Bi2Se2Te, sheet; DFT-HSE06; electron affinity: 4.8 eV
SnCs₂I₆ double perovskite(111), 20.0 Å thick film; DFT-r2SCAN; electron affinity: 5.3 eV
Mo3SeS5, sheet; WC (remark: doubtful); electron affinity: 4.4 eV
GaSb(110), 6.4 Å thick film; DFT-HSE06; electron affinity: 4.6 eV [measured: electron affinity 4.06 eV (single crystal, (110) face, photoelectric threshold minus gap)]
Al₂GaIn₂As₅(010) [No. 8], 6.2 Å thick film; PW91; electron affinity: 4.7 eV
GePbCSn [P3m1], (11-20) surface, 8.1 Å film; DFT (LDA); electron affinity: 4.3 eV
orthorhombic TlF [No. 57], two-dimensional (2D) nanosheet, 3-layer stack; HSE06@PBE; electron affinity: 2.5 eV
SnHfO₄(001) [No. 14], 8.1 Å thick film; DFT-PBEsol; electron affinity: 4.4 eV